amorphous InGaZnO4 quenched at 270 K/ps, O atom (bonded to 1 In and 2 Ga; 3.41 Å from the defect) at interstitial H (charge +1; as a hydroxyl; nearest metals Ga at 2.4 Å, Zn at 2.6 Å, Ga at 2.6 Å, In at 2.7 Å and In at 2.7 Å); HSE06 on r2SCAN geometries (remark: such values missed their lab check; a learned potential made the glass); oxygen-17 quadrupolar coupling C_Q 6.13 MHz